- SnCl3(NH3)⁺ formation from gaseous SnCl4(NH3)⁺ by neutral loss of Cl: ωB97M-V//ωB97X-D3(BJ) (remark: not checked against measurements) E_diss at 0 K 0.39 eV
- gaseous 4-methylamino-3-penten-2-one (Hacnac), C atom (bonded to N and 2 C), isolated molecule: HSE06 ΔSCF on r2SCAN+rVV10 geometries carbon 1s ionisation energy referred to the vacuum level and calibrated against one measured line 291.92 eV, shift in C 1s core ionisation energy relative to carbon attached to 4 H in CH4 gas 1.08 eV
- ionization of [CrCl(H2O)5]²⁺ in water to H⁺ and the conjugate base [CrCl(OH)(H2O)4]⁺: ωB97M-V/C-PCM//B3LYP-D4 with no outer waters and a literature proton hydration energy (remark: the same calculation in ωB97M-V/SMD missed its lab check) acidity constant pK_a at 25 °C -7.4
- indium zinc oxide (amorphous, 5 In per 1 Zn), O atom (bonded to 3 In and 1 Zn at 1.99 to 2.28 Å), defect-free, quenched sample 2: r2SCAN with semicore states (remark: such values missed their lab check; a learned potential made the glass) C_Q(¹⁷O) -2.27 MHz
- amorphous InGaZnO_x (In/Ga/Zn molar ratio 10/1/1), In atom (neighbours O at 2.09, 2.13, 2.15, 2.23 and 2.27 Å; H at 1.98 Å; nearest metal In at 3.12 Å; 1.98 Å from the defect) at interstitial H (charge -1; as H on metal; nearest metals In at 2.0 Å, In at 2.0 Å, In at 2.5 Å, In at 3.0 Å and Zn at 3.1 Å): HSE06 on r2SCAN geometries (remark: such values missed their lab check, which had only other elements; a learned potential made the glass; usually not the lowest form at this charge) ¹¹⁵In NQCC (C_Q) 202 MHz, asymmetry ηQ of the quadrupole coupling tensor 0.37
- amorphous Si3N4 with 4.3 NH2 and 4.3 NH per 100 Å² of surface, reaction [C2H4S2]H* + HfCl4 → [C2H4S2]HfCl3* + HCl at a full inhibitor layer of 1,2-ethanedithiol (bound by ethanedithiol + NH2* → C2H5S2* + NH3; 3.4 per nm²), less one molecule per cell,, 1.16 nm² cell, gas at 10 Pa: transition-state theory on r2SCAN+rVV10 (remark: not checked against measurements; a lower path may exist; its edge-sharing tetrahedra may be unusually reactive; one patch of a glass that a learned potential made; the reference layer relaxed to a lower form; the slab has a lower form; with estimated vibrations) kB T² d ln k/dT for the reaction from the adsorbed state at 250 °C 1.41 eV, lg(A/s⁻¹) for the forward reaction of the adsorbed reactant, T = 250 °C 13.1, log10 k_fwd (k_fwd in s⁻¹, adsorbed reactant) at 250 °C -0.5, log10(k_−1/s⁻¹) for the reverse step at 250 °C 9.9, log10 of the reaction probability per impingement at T = 250 °C -6.8
- cyclo[C(CH(CH3)2)CH2CH2CH(CH3)CH2CH2] adsorbed on Ru(10-15): rev-vdW-DF2 (remark: this method missed its lab check) energy of formation from CH4(g) and H2(g) 5.38 eV
- RuSi (space group Pm-3m), randomly located silicon vacancy defects (V_Si), 6.1 per 100 lattice sites, or 12% of the Si sites, atoms at rest, averaged over directions: PBEsol + Kubo-Greenwood (remark: not checked against measurements) residual electrical resistivity 34.6 μΩ cm, residual resistivity per unit defect concentration 5.6 μΩ cm per % of sites
- the gas-phase dissociation GeCl3(Me-amd)⁻ → GeCl2(Me-amd) + Cl⁻, Me-amd: N,N'-dimethylacetamidinato: ωB97M-V//ωB97X-D3(BJ) (remark: not checked against measurements) E_diss at 0 K 1.39 eV
- gaseous Ta(NtBu)(NEtMe), name: (tert-butylimido)(ethylmethylamido)tantalum: r2SCAN-D4//ωB97X-D3(BJ) singlet–triplet electronic energy gap (ET − ES) 0.26 eV
- N substituting for one Al atom at a depth of 5.4 Å in Al-terminated Al3Ti(110), N relaxes off the site: RPBE on rescaled rev-vdW-DF2 geometries (remark: the same calculation in rev-vdW-DF2 missed its lab check on pure metals) formation energy of substitutional N at the Al site relative to NH3(g) − 3/2 H2(g) and Al(s) 1.86 eV
- gaseous ZnHF, name: fluorohydridozinc: ωB97M-V without VV10//ωB97X-D3(BJ) permanent dipole moment 2.20 D